When Ba2Pt2Ge (C2/c) is calculated with r²SCAN, the states at Fermi level with spin-orbit coupling is 0.39 per eV per atom.